NaFe2O3 (P21) was studied in r2SCAN+U, where its E_form equals -1.67 eV/atom.